We ran DFT-r2SCAN on W-site Si in amorphous Ta40W35Si25 (averaged over the different sites) (remark: a learned potential made the glass) and found that its Bader charge of Si is -0.64 e, its V_Bader(Si) is 15.5 Å3, its local magnetic moment of Si is 0 μ_B and its shortest interatomic distance from Si is 2.44 angstrom. When a Si atom (bonded to 4 I, and to Si of the surface) of intact adsorbed SiI4 on clean CoSi2(111) surface with Si–Co–Si trilayer termination (θ = 0.91 nm⁻²) is calculated with r²SCAN on r²SCAN+rVV10 geometries (remark: at best metastable, as a reacted form is lower), the Bader effective charge of silicon in the ground state is 0.83 e, the Si Bader charge (core-hole state, incl. hole charge) is 0.11 e and the Bader electrons gained by the adsorbate upon core-hole creation (overestimates the charge transfer) is 1.02.